[optB88-vdW//r²SCAN+rVV10] amorphous SiO2 with 4.1 OH per nm², carrying the product of O-H* + CoCp(CO)2 → O-Co(CO)2* + CpH, reaction Co(CO)2* + H2 → CoH(CO)2* + H* (with that H on an atom that held the fragment), 1.45 nm² cell (remark: not checked against measurements; one patch of a glass that a learned potential made; other bonds change too; the precursor's own reaction is doubtful; the slab has a lower form): reaction energy (from the separated reactants to the adsorbed products) = 0.20 eV
[transition-state theory on optB88-vdW//r²SCAN+rVV10] H/Si(100)-(2×1) at one H per dimer atom, reaction Si-H* + Mo(NtBu)2(NMe2)2 → Si-NMe2* + MoH(NtBu)2(NMe2) (Mo(NtBu)2(NMe2)2 = bis(tert-butylimido)bis(dimethylamido)molybdenum), at a gas pressure of 10 Pa, in a 2.36 nm² simulation cell (remark: r2SCAN+rVV10 missed its lab check on sticking probabilities; a lower path may exist; with estimated vibrations): log10 of the rate constant of the reaction from the adsorbed state in s⁻¹ (250 °C) = 4.7
[transition-state theory on rev-vdW-DF2//r²SCAN+rVV10] amorphous MoO3 with 4.1 OH per nm² (a model of molybdenum's native oxide), reaction Ru(tmm)(CO)3 → Ru(tmm)(CO)2* + CO (Ru(tmm)(CO)3 = tricarbonyl(trimethylenemethane)ruthenium) at a full inhibitor layer of 3-hexyne (bound by hexyne + H* → C6H11*; 2.7 per nm²), 1.46 nm² cell, gas at 10 Pa (remark: not checked against measurements; an unconfirmed saddle; one patch of a glass that a learned potential made; with estimated vibrations): log10 of the reverse rate constant in s⁻¹ (250 °C) = 9.8
[transition-state theory on optB88-vdW//r²SCAN+rVV10] bare W(110), reaction C8H10N* + H2O → PhNMe2 + OH* at a full inhibitor layer of N,N-dimethylaniline (bound by PhNMe2 → C8H10N* + ½ H2; 2.0 per nm²), 1.48 nm² cell, gas at 10 Pa (remark: r2SCAN+rVV10 missed its lab check on layers' densities and losses; a higher saddle may lie on the way; a lower path may exist; the loss may only thin the layer): log10 of the net rate per site in s⁻¹, ignoring competing reactions (150 °C) = -12.0, log10 of the net rate per site in s⁻¹, ignoring competing reactions (250 °C) = -9.6, log10 of the net rate per site in s⁻¹, ignoring competing reactions (350 °C) = -7.9, log10 of the net rate per site in s⁻¹, ignoring competing reactions (450 °C) = -6.7
[optB88-vdW//r²SCAN+rVV10] TiN (100), bare, tricarbonyl(trimethylenemethane)ruthenium adsorbed on a full inhibitor layer of pinacolborane (bound by HBpin → HBpin*; 2.2 per nm²), less one molecule per cell,, 1.78 nm² supercell (remark: not checked against measurements; its electronic state is in doubt; the inhibitors move aside, over an unknown barrier): molecular adsorption energy (negative if bound) = -1.28 eV
[ωB97M-V//r²SCAN+rVV10] amorphous HfO2 with 6.7 OH/nm², Hf(NO3)4 adsorbed on a full inhibitor layer of butanethiol (bound by BuSH + OH* → C4H9S* + H2O; 3.3 per nm²), 1.19 nm² supercell (remark: not checked against measurements; includes a rearrangement of the surface; one patch of a glass that a learned potential made): molecular adsorption energy (negative if bound) = -1.56 eV
[optB88-vdW//r²SCAN+rVV10] Cu (100), bare, reaction Hf(NMe2)4 → C8H23HfN4* + H* (by C-H scission; Hf(NMe2)4 = tetrakis(dimethylamido)hafnium) at a full inhibitor layer of butanethiol (bound by BuSH → C4H9S* + ½ H2; 5.9 per nm²), 1.01 nm² supercell (remark: not checked against measurements; a surface atom is drawn up, over an unknown barrier; from a constrained structure, not a true saddle): transition-state energy (relative to the separated reactants) = 2.98 eV, activation barrier (from the adsorbed state) = 3.92 eV
[r²SCAN+rVV10] Ru (0001), bare, reaction RuO4 → RuO3* + O* at a full inhibitor layer of butyltrihydroxysilane (bound by Si(nBu)(OH)3 → SiC4H11O3* + ½ H2; 5.1 per nm²), 1.57 nm² supercell (remark: not checked against measurements; from a constrained structure, not a true saddle): transition-state energy (relative to the separated reactants) = -3.22 eV, shift of the transition-state energy by the inhibitor (inhibited less uninhibited surface, each at its best site) = 2.05 eV
[transition-state theory on HSE06-D3(BJ)//r²SCAN+rVV10] model of the native oxide film on cobalt, wurtzite CoO(0001) with bridging OH at a surface density of 5.7 nm⁻², reaction RuCpEt(CO)2 → Ru(C5H5)Et(CO)* + CO (RuCpEt(CO)2 = dicarbonyl(cyclopentadienyl)(ethyl)ruthenium), at a gas pressure of 10 Pa, in a 1.40 nm² simulation cell (remark: r2SCAN+rVV10 missed its lab check on sticking probabilities; a higher saddle may lie on the way; other bonds change too; with estimated vibrations): log10 of the net rate per site in s⁻¹, ignoring competing reactions (150 °C) = -18.7, log10 of the net rate per site in s⁻¹, ignoring competing reactions (250 °C) = -15.5, log10 of the net rate per site in s⁻¹, ignoring competing reactions (350 °C) = -13.3, log10 of the net rate per site in s⁻¹, ignoring competing reactions (450 °C) = -11.7
[transition-state theory on optB88-vdW//r²SCAN+rVV10] amorphous Ta2O5 (4.7 OH per nm²) after chemisorption of MoO2(acac)2 as O-MoO2(acac)* at O-H* sites with release of acetylacetone (Hacac), reaction MoO2(acac)* + H2 → MoHO2* + Hacac, at a gas pressure of 10 Pa, in a 1.27 nm² simulation cell (remark: not checked against measurements; one patch of a glass that a learned potential made; the precursor's own reaction is doubtful; the reference surface relaxed to a lower form; the slab has a lower form): log10 of the net rate per site in s⁻¹, ignoring competing reactions (150 °C) = -14.0, log10 of the net rate per site in s⁻¹, ignoring competing reactions (250 °C) = -10.1, log10 of the net rate per site in s⁻¹, ignoring competing reactions (350 °C) = -7.8, log10 of the net rate per site in s⁻¹, ignoring competing reactions (450 °C) = -6.3
[rev-vdW-DF2//r²SCAN+rVV10] Co (0001), bare, reaction C4H9S* + H2 → BuSH + H* at a full inhibitor layer of butanethiol (bound by BuSH → C4H9S* + ½ H2; 6.1 per nm²), 1.47 nm² supercell (remark: r2SCAN+rVV10 missed its lab check on layers' densities and losses): reaction energy (from the separated reactants to the adsorbed products) = 0.50 eV, reaction energy (from the separated reactants to the separated products) = 1.60 eV, desorption energy of the gaseous product = 1.11 eV
[r²SCAN+rVV10] disordered RuO2 on Ru(0001) with an OH density of 3.8 nm⁻² (ruthenium native-oxide model), reaction Ru(EtCp)2 → C14H17Ru* + H* (by C-H scission; Ru(EtCp)2 = bis(ethylcyclopentadienyl)ruthenium) at a full inhibitor layer of butylphosphonic acid (bound by BuPO3H2 + OH* → PC4H10O3* + H2O; 3.8 per nm²), less one molecule per cell,, 1.57 nm² supercell (remark: not checked against measurements; a higher saddle may lie on the way; an unconfirmed saddle; one patch of a glass that a learned potential made; the reference layer relaxed to a lower form): activation barrier (from the adsorbed state) = 2.08 eV
[transition-state theory on HSE06-D3(BJ)//r²SCAN+rVV10] hydroxylated monoclinic ZrO2(-111), with 4.5 bridging OH per nm², carrying the product of Ru(dmbd)(CO)3 → Ru(dmbd)(CO)2* + CO, reaction Ru(dmbd)(CO)2* + H2 → Ru(dmbd)(CO)2(H2) (which leaves the surface), at a gas pressure of 10 Pa, in a 1.33 nm² simulation cell (remark: not checked against measurements): log10 of the net rate per site in s⁻¹, ignoring competing reactions (150 °C) = -3.1, log10 of the net rate per site in s⁻¹, ignoring competing reactions (250 °C) = -1.6, log10 of the net rate per site in s⁻¹, ignoring competing reactions (350 °C) = -0.6, log10 of the net rate per site in s⁻¹, ignoring competing reactions (450 °C) = 0.2
[rev-vdW-DF2//r²SCAN+rVV10] native oxide of tungsten, modeled as amorphous WO3 with 4.1 OH per nm², reaction O-H* + MoCl5 → O-MoCl4* + HCl at a full inhibitor layer of acetic acid (bound by AcOH + OH* → C2H3O2* + H2O; 3.4 per nm²), 1.46 nm² supercell (remark: not checked against measurements; an unconfirmed saddle; may be too low, as electrons probably enter the slab's coarsely sampled conduction band; one patch of a glass that a learned potential made): transition-state energy (relative to the separated reactants) = 0.85 eV, activation barrier (from the adsorbed state) = 1.82 eV, shift of the transition-state energy by the inhibitor (inhibited less uninhibited surface, each at its best site) = 0.95 eV
[HSE06-D3(BJ)//r²SCAN+rVV10] β-phase Si3N4(0001) covered by 6.0 OH and 6.0 NH per nm², (benzene)(1,3-cyclohexadiene)ruthenium adsorbed, 1.50 nm² supercell (remark: not checked against measurements; the slab has a lower form): molecular adsorption energy (negative if bound) = -0.79 eV
[optB88-vdW//r²SCAN+rVV10] bare β-Mo2N(001), reaction Hf(NMe2)4 → Hf(NMe2)3* + NMe2* (Hf(NMe2)4 = tetrakis(dimethylamido)hafnium), 1.44 nm² cell (remark: not checked against measurements; its electronic state is in doubt; r2SCAN+rVV10's magnetism here may be an artefact; the slab has a lower form): reaction energy (from the separated reactants to the adsorbed products) = -3.12 eV